Computed values

r²SCAN run on hexagonal H3O3Tb finished: electron effective mass = 0.60 m_e